DFT (r2SCAN) gives orthorhombic C1 V2 (Pnma, orthorhombic) a net spin moment of 0.00 μB per atom.